Calculated properties

[RPBE on rescaled r2SCAN geometries] AlNi [#221], P bound to the Ni vacancy, phosphorus with 8 Al and 6 Ni in its coordination shell (remark: not checked against measurements): binding energy of interstitial P to the vacancy (positive if they attract, without zero-point energy) = 2.72 eV, binding energy of interstitial P to the vacancy (positive if they attract, with zero-point energy from r2SCAN) = 2.76 eV